DFT results

DFT (PBEsol) gives Ni2Ga2Ge (space group P-3m1) a minimum eigenvalue of the electron-phonon resistivity tensor ρe-ph at room temperature of 8.90 uOhm cm, a ratio of the largest to the smallest principal resistivity of 2.05, a Ziman resistivity ρe-ph at T = 77 K of 1.59 uOhm cm, a temperature coefficient of the phonon-limited resistivity at room temperature of 0.36 % per K, a τ_Drude(300 K) of 18.5 fs and a PBEsol plasma energy of 4.96 eV.
r2SCAN meta-GGA predicts that orthorhombic CuAc₂CsTeSe₃ (space group Cmcm, no. 63) has a calculated band gap of 1.52 eV.
r2SCAN meta-GGA predicts that LiHfPd2 (space group Fm-3m) has a solar absorptivity of a planar surface of 34 %, a LSPR quality factor −ε′/ε″ (λ = 350 nm) of 0.00, a power reflection coefficient at 350 nm of 39 %, a luminous transmittance in daylight (10 nm film) of 52 %, a reflectivity difference ΔR between polarisations at λ = 350 nm of 0 points and a median-to-maximum ratio of the plasma frequencies along the three principal axes of 1.
r²SCAN+rVV10 predicts that trigonal InMg₂Te₂I₃ (space group P3m1, no. 156) has a theoretical density of 4.82 g cm⁻³, an E_compound − E_competing phases of 16 meV atom⁻¹ and an atomization energy per atom of 2.89 eV/atom.
r²SCAN+rVV10 predicts that orthorhombic BaTl₂Br₄ (space group Pmmn, no. 59) has a theoretical density of 6.10 g cm⁻³ and an atomization energy per atom of 3.42 eV/atom.
HSE06 hybrid DFT predicts that Y2AlNbO7 (space group Cm) has a calculated minimum direct band gap of 5.81 eV.
r²SCAN+rVV10 with independent particles and HSE06's gap gives NaCuCO3 (space group Ibca) an ion-clamped dielectric constant within the independent-particle approximation (IPA) of 3.58, an Abbe number of 15.8, a spread of the absorption onset energy E_onset between polarisations of 1.33 eV and an α(589 nm) of 0.00 per μm.
r2SCAN meta-GGA predicts that WMoSe4 (space group Pmma) has a ΔEf of -0.68 eV/atom.
r2SCAN meta-GGA predicts that tetragonal TlPd₅P (space group P4/mmm, no. 123) has a magnetization M of 0.00 μB/atom.
G0W0 with spin-orbit coupling gives Mg2ScSbO6 (space group R3) a calculated band gap of 6.52 eV.
r2SCAN meta-GGA predicts that tetragonal Al₂Zn₂CuIr₃ (space group P4/mmm, no. 123) has a ΔEf of -0.63 eV/atom.
r²SCAN+rVV10 gives NaHgBi2 (space group P4/mmm) a V/N of 27.9 A^3/atom.
r2SCAN meta-GGA predicts that NaMgGa4 (space group P-6m2) has a V/N of 19.0 A^3/atom.
r²SCAN+rVV10 predicts that Ca2H2Te3 (space group C2/m) (no spin) has a V/N of 27.0 A^3/atom.
the Bethe-Salpeter equation (on r²SCAN's bands) predicts that brannerite-type V₂MgO₆ (space group C2/m, no. 12) (gap: G0W0) has a S1 exciton binding energy (BSE) of 0.944 eV, an energy offset ΔE of the lowest optically bright exciton from the lowest singlet state of 0.000 meV, an energy of the first non-dark singlet exciton relative to the lowest singlet of 0.000 meV, a total oscillator strength per unit volume of the lowest-energy bright exciton of 0.29 per nm³, a f_osc (first bright exciton, optimal polarization) of 0.9 per nm³ and an E(S1) − E(T1) of 401.4 meV.
Boltzmann equation in PET-MAD, on a structure that the potential relaxed and DFT didn't gives CsGaS2-mC16 (space group C2/c) (temperature: 300) an isotropic average of the lattice thermal conductivity κl at room temperature from MLP-based BTE calculations of 1.40 W/mK, a lattice thermal conductivity (LTC) along the highest-LTC direction, MLFF-based BTE, 300 K of 3.16 W/mK, a lowest principal lattice thermal conductivity (LTC) at room temperature from a phonon BTE calculation with a machine learning potential (MLP) of 0.50 W/mK, a MLIP-based Boltzmann-transport lattice thermal conductivity anisotropy (highest/lowest direction) at room temperature of 6.25, an average isotopically pure lattice thermal conductivity at room temperature (BTE, machine-learning potential) of 1.44 W/mK and a phonon ⟨Γ/ω⟩ at room temperature (MLIP, BTE) of 4.9 %.
a constant relaxation time in r²SCAN predicts that cubic AlBeCoTi (space group F-43m, no. 216) (temperature: 300, doping: 20) has a S (n-type, 10²⁰ cm⁻³, 300 K, constant τ) of -293 uV/K and a p-type Seebeck coefficient S (CRTA, p = 10²⁰ cm⁻³, T = 300 K) of 320 uV/K.
r2SCAN meta-GGA gives rhombohedral PaYBa₂O₆ (space group R-3, no. 148) a theoretical density of 6.85 g cm⁻³ and an atomization energy per atom of 6.80 eV/atom.
r²SCAN+rVV10 predicts that trigonal Sn₂BO₃Br (space group P321, no. 150) has a theoretical density of 4.69 g cm⁻³, an E_compound − E_competing phases of 26 meV atom⁻¹ and an atomization energy per atom of 5.04 eV/atom.
Boltzmann equation in PET-MAD, on a structure that the potential relaxed and DFT didn't gives NaRhO2 (space group R-3m) (temperature: 300) a MLIP-BTE fraction of phonon thermal conductivity arising from intermode tunneling at room temperature of 1 %, a relative weight of the four-phonon channel in the scattering of phonons that carry heat, from MLIP-based Boltzmann transport at room temperature of 10 % and a Λ at κ_cum/κL = 0.5 (MLP-based phonon BTE, 300 K) of 67.3 nm.
r2SCAN meta-GGA predicts that cubic AlNi₂Si₃ (space group Pn-3m, no. 224) has a theoretical density of 4.78 g cm⁻³, an atomization energy per atom of 4.95 eV/atom and a DOS at EF of 0.19 per eV per atom.
the Bethe-Salpeter equation (on r²SCAN's bands) gives cubic KRb₂SbCl₆ (space group Fm-3m, no. 225) a S1 exciton binding energy (BSE) of 1.115 eV, an energy offset ΔE of the lowest optically bright exciton from the lowest singlet state of 0.000 meV, a total oscillator strength per unit volume of the lowest-energy bright exciton of 2.87 per nm³, a f_osc (first bright exciton, optimal polarization) of 2.9 per nm³ and an E(S1) − E(T1) of 1080.5 meV.
r2SCAN meta-GGA gives tetragonal HgCuS₂ (space group I-42d, no. 122) a ΔEf of -0.21 eV/atom.
r²SCAN+rVV10 predicts that Ag3GaBr4 (space group Pm-3m) has a magnetization M of 0.00 μB/atom.
r²SCAN+rVV10, from the optical spectrum gives hexagonal NbBiS₂ (space group P-6m2, no. 187) a ħω_p (Drude) of 5.25 eV.
r2SCAN meta-GGA predicts that tetragonal IrHf (space group P4/mmm, no. 123) has a theoretical density of 17.83 g cm⁻³, an E_compound − E_competing phases of 97 meV atom⁻¹, an atomization energy per atom of 7.70 eV/atom and a DOS at EF of 0.74 per eV per atom.
r2SCAN meta-GGA predicts that SrMg4Sb (space group Cmcm) has a r2SCAN resistivity of a square wire of width 8 nm at room temperature of 23.9 uOhm cm.
r2SCAN meta-GGA predicts that Li2HPO4 (space group Pmn21) has a maximum electromechanical coupling coefficient k_t² of 37.9 %, a piezoelectric charge coefficient d33 along the direction of its maximum of 23.6 pC/N, a highest longitudinal piezoelectric stress constant of 1.36 C/m2, a maximum e31,f of 0.64 C/m2, a piezoelectric voltage coefficient g33 along the direction of its maximum of 313.0 mV m/N and a maximum energy harvesting figure of merit e31,f²/ε of 5.9 GPa.
r²SCAN+rVV10 gives hexagonal HgLi₂B₂ (space group P6₃/mmc, no. 194) a theoretical density of 6.21 g cm⁻³, an E_compound − E_competing phases of 92 meV atom⁻¹, an atomization energy per atom of 3.53 eV/atom and a DOS at EF of 0.20 per eV per atom.
r2SCAN meta-GGA gives orthorhombic Na₂RbBN₂ (space group Immm, no. 71) a static εr of 12.0.
r²SCAN+rVV10 predicts that BaGeH (space group Cmcm) has a transparency bandwidth above the lowest plasmon energy of 0.54 eV, a spectral bandwidth of optical hyperbolicity of 0.61 eV, a chroma C* of 10, a CIELAB lightness of 59, a CIELAB red–green component of 0.00 and a yellowness (b*) of -10.
DFT (PBE) gives hexagonal CuNb₂N (space group P6₃/mmc, no. 194) a V/N of 13.9 A^3/atom.